Calculated properties

* OH-functionalized 4H-SiC(0001) with one group on each top-layer Si atom, reaction O-H* + RuO4 → O-RuO3(OH)*, 0.98 nm² surface unit cell: r2SCAN+rVV10 (remark: not checked against measurements; on the hexagonally stacked one of this polytype's two terraces; the path was followed in a higher electronic state) ΔE_rxn (separated reactants → adsorbed products) 0.75 eV
* the gas-phase reaction ZnCl(hmds) → ZnCl + hmds, hmds: bis(trimethylsilyl)amido: r2SCAN-D4//PBE0-D3(BJ) (remark: not checked against measurements) bond dissociation enthalpy (BDE) at 298 K 362.5 kJ mol⁻¹
* antipolar orthorhombic (Pbca) ZrO2 with Ba on 3.12% of the cation sites and compensating vacancies on 1.56% of the O sites, clamped to the polar phase's (111) plane at -3% biaxial strain, in its own lowest orientation, one quasi-random Zr31BaO63 cell: r2SCAN+rVV10 (remark: not checked against measurements) energy referenced to the polar Pca21 film -33.9 meV per formula unit
* H_i near the SiO2/4H-SiC interface on the polar c-plane faces, 4.1 Å into the amorphous SiO2 from interface 2, the C face, (000-1), of 4H-SiC against SiO2, bonded to 1 O at charge +1, bonded to 1 Si at charge -1: HSE06 (remark: one site in one model) net spin magnetic moment in charge state +1 0.00 μ_B, H–O bond length, the shortest bond of the H atom, in charge state +1 0.989 Å, intrinsic atomic orbital (IAO) partial charge of H in charge state +1 0.43 e
* (benzene)(1,3-cyclohexadiene)ruthenium adsorbed on Si0.5Ge0.5(100)-(2×1), with one H on each dimer atom, undissociated, 0.82 molecules/nm²: r2SCAN+rVV10 (remark: not checked against measurements; one random arrangement of the alloy; at best metastable, as a reacted form is lower in r2SCAN+rVV10) electronic adsorption energy ΔE_ads, exothermic negative -0.59 eV
* vapor-phase abstraction reaction of RhCl(PF3)2 with hydrogen atoms producing Rh(PF3)2 and HCl: ωB97M-V//ωB97X-D3(BJ) (remark: this method missed its lab check on activation energies; the saddle lies below the separated products; part of the path wasn't followed, so the barrier may be higher) transition-state enthalpy at 298 K (relative to the separated reactants, doublet path) -125.7 kJ/mol
* alpha-quartz SiO2 (space group P3_221), nitrogen interstitial, net spin moment: 0 μB for charge -1, 1 μB for charge -2, metastable defect configuration for charge -1: DD-r2SCAN (remark: one charge is never the lowest (negative U)) configuration-coordinate difference ΔQ between the q = -1 and q = -2 equilibrium geometries 7.08 amu^½ Å, largest atomic displacement between the -1 and -2 charge states 0.88 Å
* gaseous Ti(CH3)Cl3: PBE0-D3(BJ) static dipole moment 1.55 D, ε_HOMO -8.95 eV, calculated HOMO/LUMO gap, ΔE(H-L) 5.88 eV, zero-point energy 102.2 kJ mol⁻¹, S⦵ at 298 K 374 J/(mol K)
* Ru (space group P6_3/mmc), substitutional Sn on the Ru site at the maximum of the generalized stacking fault energy (GSFE) curve for 1/3[-12-10] slip on the (10-10) plane: r²SCAN (remark: not checked against measurements) segregation energy at the site closest to the fault plane (negative = bound) -0.729 eV, ΔE_seg (most favorable site near the fault, negative = segregation favored) -0.738 eV
* the gas-phase reaction Zr(NMe2)3(acac) → Zr(NMe2)3 + acac, acac: acetylacetonato: a collision-limit estimate on PBE0-D3(BJ) (remark: not checked against measurements) common logarithm of an upper bound on the high-pressure-limit rate constant in s⁻¹ at 200 °C -32.8, common logarithm of an upper bound on the high-pressure-limit rate constant in s⁻¹ at 300 °C -23.5, common logarithm of an upper bound on the high-pressure-limit rate constant in s⁻¹ at 400 °C -16.9
* one W atom on unsupported monolayer 1H-MoS2 with a 21.8° tilt boundary of pentagon-heptagon pairs, Mo-Mo bonded, most stable binding configuration: r2SCAN+rVV10 (remark: the spin state depends on the k-mesh) W magnetic moment (Hirshfeld) 0.01 μ_B, total spin magnetic moment 4 μ_B
* gaseous Ir(OMe)⁻, doublet, anion of: methoxoiridium: B2GP-PLYP-D3(BJ)//ωB97X-D3(BJ) (remark: a ground state's spin is unsure; spin-contaminated) ΔEel(doublet → quartet) -0.02 eV
* atomic F adsorbed on Ni/Si-terminated NiSi(010) (axes b < a < c): detailed balance with unit sticking on optB88-vdW//rev-vdW-DF2 (remark: the same calculation in rev-vdW-DF2 missed its lab check on binding energies) log10(k_des/s⁻¹) at 200 °C -42.8, log10(k_des/s⁻¹) at 300 °C -32.8, log10(k_des/s⁻¹) at 400 °C -25.8
* monoclinic HfO2 (space group P2_1/c), complex of hafnium-site strontium and a hydrogen interstitial, net magnetization 1 μB (q = 0), 0 μB (q = -1): r2SCAN + one-dimensional multiphonon theory with HSE06 coupling (remark: one charge is never the lowest (negative U); the host also self-traps holes; from an extrapolated curve; near or past the s-wave limit, so it only shows fast capture; such values missed their lab check badly, and real capture can be far faster) hole capture cross section by direct multiphonon emission at 300 K for the defect in charge state -1 6.3e-16 cm²
* a parallel bilayer of WSe2 in AbA AbA stacking, at -1% biaxial strain, sites lettered from the bottom, anions in capitals: LDA (remark: not checked against measurements) total energy referenced to the AbA BcB-stacked structure 65.78 meV per unit cell, interlayer spacing d (between the facing atomic planes) 3.817 Å
* gaseous Ru(CO)3: PBE0-D3(BJ) singlet–triplet gap, E(triplet) − E(singlet) 32.8 kJ mol⁻¹
* pair of neutral Ge and Nb atoms in vacuum, lowest-lying state found, central collision (b = 0), energy in the centre-of-mass frame: scalar-relativistic CCSD(T) (remark: not checked against measurements) classical turning point at 1000 eV 0.616 Å, classical turning point at 3000 eV 0.4386 Å
* Al(CH3) adlayer on the Al-terminated RuAl (100) facet, 1.07 nm² surface supercell: r2SCAN+rVV10//rev-vdW-DF2 (remark: not checked against measurements; at best metastable in rev-vdW-DF2) adsorbate formation energy averaged over the layer, 11.2 nm⁻², with chemical potentials set by Al(s), CH4(g) and H2(g) 0.80 eV
* a single Rh adatom at an A step (with a square microfacet), with Bi in every second site of its edge, of Rh(111): transition-state theory on PBEsol (remark: the same calculation in r2SCAN+rVV10 missed its lab check on barriers; the adatom is metastable, as it's lower once it enters or rearranges the surface; the added element's arrangement is assumed) hop frequency per pathway for crossing the descending step at 25 °C 4.6e-10 s⁻¹, hop frequency per pathway for crossing the descending step at 100 °C 1e-05 s⁻¹, hop frequency per pathway for crossing the descending step at 250 °C 0.89 s⁻¹, hop frequency per pathway for crossing the descending step at 400 °C 490 s⁻¹
* w-AlN:In with In at 16.7% of cation sites, located in every other (0001) cation plane, free of stress, Al40In8N48 per cell, coherent 180° polarization switching through the hexagonal layered form: LDA (remark: not checked against measurements) ferroelectric switching barrier 303.5 meV per formula unit, energy offset of the reversed-polarization state from the starting state, without dopant migration 0.1 meV per formula unit, spontaneous polarization Ps (half the switched charge along c) 133.1 μC/cm²
* L21 AlTiCu2: r²SCAN (remark: not checked against measurements) total Fermi surface area, summed over both spins 26.6 Å⁻², Fermi velocity averaged over the Fermi surface 5.52 ×10⁵ m/s, Fermi-level DOS per atom 0.401 states/(eV atom)
* amorphous In-Ga-Zn-O (In:Ga:Zn = 1:2:1), In atom (neighbours O at 2.06, 2.11, 2.21, 2.22, 2.26 and 2.42 Å; nearest metal Ga at 3.09 Å; 4.48 Å from the defect) at an O vacancy (charge +1; the missing O was bonded to 1 In and 2 Ga; nearest metals Ga at 1.7 Å, In at 1.8 Å, Ga at 2.8 Å, Zn at 3.3 Å and Ga at 3.4 Å): HSE06 on r2SCAN geometries (remark: not checked against measurements; a learned potential made the glass; this method's Ga and In couplings were 30 to 70% too small in two measured radicals; the isotropic part lacks core polarization; this form is never the stable one in HSE06) A_iso(¹¹⁵In) 33.9 MHz, principal value of A(¹¹⁵In) with the smallest magnitude 33.2 MHz, principal value of A(¹¹⁵In) with the second-largest magnitude 33.6 MHz, largest-magnitude principal value of the ¹¹⁵In hyperfine tensor 34.8 MHz
* ZnO, complex of zinc-site tin and a zinc monovacancy, charge 0, atom: O with 3 Zn at 1.88 to 1.89 Å, 2.1 Å from the defect: PBEsol ΔSCF on r2SCAN geometries (remark: such values missed their lab check) ΔEB(O 1s) relative to the perfect crystal -1.16 eV
* rutile TiO2 (space group P42/mnm), P on O's site, in the growth that favours it most, with chemical potentials relative to the elements of -0.02 eV for P and -3.67 eV for O: r2SCAN with HSE06 band edges (remark: not checked against measurements) E_f(q = +5, EF = E_VBM) -12.57 eV, E_f(q = +1, EF = E_VBM) 0.64 eV, E_f(q = 0, EF = E_VBM) 3.60 eV, E_f(q = -1, EF = E_VBM) 5.96 eV